Simulation summary

amorphous InGaZnO4 of low density (5.24 g/cm³), In atom (neighbours O at 2.16, 2.18, 2.19 and 2.33 Å; H at 1.73 Å; nearest metal In at 3.16 Å; 1.73 Å from the defect) at interstitial H (charge -1; as H on metal; nearest metals In at 1.7 Å, Ga at 3.1 Å, Ga at 3.5 Å, Zn at 3.7 Å and Ga at 3.7 Å) | HSE06 on r2SCAN geometries (remark: such values missed their lab check, which had only other elements; a learned potential made the glass; usually not the lowest form at this charge; the sign means little, as η is near 1) | indium-115 quadrupolar coupling C_Q -477 MHz | EFG asymmetry parameter η 0.97